First-principles data

compound  system  theory  remark  lower limit of log10 of the uptake-rate ratio W(110)/SiO<sub>2</sub> at 150 °C  lower limit of log10 of the uptake-rate ratio W(110)/SiO<sub>2</sub> at 250 °C  lower limit of log10 of the uptake-rate ratio W(110)/SiO<sub>2</sub> at 350 °C  orders of magnitude by which uptake on W(110) is faster than on SiO<sub>2</sub> at 150 °C, upper limit  orders of magnitude by which uptake on W(110) is faster than on SiO<sub>2</sub> at 250 °C, upper limit  orders of magnitude by which uptake on W(110) is faster than on SiO<sub>2</sub> at 350 °C, upper limit
bare W(110) versus amorphous SiO2 with 4.1 OH per nm²  initial uptake of HfCl4 after the inhibitor acetylacetone (enol) (100 Pa; a full layer wherever it stays), precursor at 10 Pa  transition-state theory on r2SCAN+rVV10 (no better than guessing on published processes)  this method missed its lab check on sticking probabilities; first steps on ideal surfaces, not a film's selectivity; one patch of a glass that a learned potential made; the limits are for a further step that takes 1 s or no time; the slab has a lower form; this approach missed its lab check on selectivity; uptake on W(110) is rough  -16.3  -16.6  -16.8  -9.5  -8.6  -7.9